DFT results

ordered MgS0.5Se0.5 [#69] / rVV10 (remark: doubtful: it includes the strain energy of another functional's geometry) / total-energy difference E − E(ordered Pmmn): 0.106 meV per atom